First-principles data

Within r2SCAN+rVV10//rev-vdW-DF2, the reaction Ir(acac)(CO)2(g) + 12 N2O(g) → Ir(s) + 7 CO2(g) + 3/2 H2(g) + 12 N2(g) + 2 H2O(g) (acac: acetylacetonate) (remark: this method missed its lab check, putting depositions too far uphill) is found to have a reaction energy from total electronic energies of -29.50 eV, a reaction free energy at 200 °C with each gas at 1 bar of -36.70 eV, a reaction free energy at 300 °C with each gas at 1 bar of -38.02 eV and a reaction free energy at 400 °C with each gas at 1 bar of -39.37 eV. 3C-SiC (F-43m) with B on 1.56% of the C sites (7.6×10²⁰ cm⁻³) (periodic array of neutral dopants, at the undoped r2SCAN lattice, no spin-orbit coupling) was studied in TASK on r2SCAN geometries (remark: not checked against measurements; its carriers are neither clearly free nor bound), where its dopant-induced CB edge shift (host-core reference) equals 0.034 eV, its spectral weight P$_{Km}$(k) of the conduction band edge state equals 100 %, its percentage contribution of boron to the conduction band minimum (CBM) equals 0.5 % and its difference in conduction band edge energy between spin channels (minority minus majority) equals 0.002 eV. Within r2SCAN+rVV10, the reaction Mo(cht)(CO)3 → Mo(cht)(CO)2* + CO (Mo(cht)(CO)3 = tricarbonyl(cycloheptatriene)molybdenum) at a full inhibitor layer of acetic acid (bound by AcOH + OH* → C2H3O2* + H2O; 3.4 per nm²) on amorphous SiO2 with 4.1 OH per nm² (1.45 nm² cell) (remark: not checked against measurements; a spectator ligand has slipped on or left its metal; one patch of a glass that a learned potential made; the slab has a lower form) is found to have an energy of the adsorbed products relative to the separated reactants of 1.56 eV. an oxygen vacancy in a stack of (001)-oriented monoclinic HfO$_{2}$ between two TaC(001) electrodes (2.1 Å from the outermost atomic plane of the electrode at interface 1, coordinated by 2 Hf and 1 Ta, 7.5×10¹³ cm⁻²) was studied in PBEsol (remark: one site in one model; includes another atom's leaving its site; only its sign was checked against measurements), where its shift in electron barrier height (positive if the EWF increases) equals -0.03 eV. Within r2SCAN on rescaled PBEsol geometries, a free-standing 0.87 nm diameter [2-1-10] nanowire of Co (P63/mmc) (14 atoms per repeat) (remark: not checked against measurements) is found to have a formation energy per atom relative to the parent bulk crystal at 0 K of 0.802 eV per atom and a (E − E$_{bulk}$)/A at 0 K (A the nominal surface area) of 2.65 J/m2. Within rev-vdW-DF2, Ti(CH$_{3}$NCH$_{2}$)/γ-TiAl(110) (Al-terminated) is found to have an intramolecular Ti–N bond length of the adsorbed species of 2.07 Å and a r$_{max}$(C–N), adsorbate-internal bonds of 1.46 Å. Cu(CH$_{3}$CH(CH$_{3}$)NC(CH$_{3}$)NC(CH$_{3}$)CH$_{3}$)* → Cu* + CH$_{3}$CH(CH$_{3}$)NC(CH$_{3}$)NC(CH$_{3}$)CH$_{3}$* on Cu(111) was studied in RPBE//rev-vdW-DF2 (remark: this method puts whole depositions too far uphill), where its ΔE of reaction with adsorbates at infinite separation equals 1.87 eV. Within r2SCAN, an O atom (bonded to 1 In, 1 Ga and 2 Zn; 3.05 Å from the defect) at interstitial H (charge -1; as H on metal; nearest metals Zn at 1.7 Å, In at 1.9 Å, Zn at 2.9 Å, In at 2.9 Å and In at 3.4 Å) in low-density a-InGaZnO$_{4}$ (ρ = 5.53 g/cm³) (remark: not checked against measurements; a learned potential made the glass; usually not the lowest form at this charge; without the cell's charged background, about 0.2 eV higher per unit of positive charge; with the core hole its sign may differ) is found to have an O 1s BE shift (initial state only) vs. mean O BE of the defect-free film of -0.01 eV and an O 1s binding energy shift in the initial-state approximation, relative to the same atom without the defect of 0.07 eV.